Computed values

Calculations on Mg3WO6 in R-3 with HSE06 hybrid DFT yield a highest Γ-point phonon frequency without LO–TO splitting (HSE06) of 878 cm-1, an IR intensity of the strongest mode (HSE06) of 2191 km/mol per formula unit, a volume-normalised total infrared band strength at the HSE06 level of 88.98 km/mol per Å³ and a HSE06 IR intensity ratio I_max/ΣI of 23 %.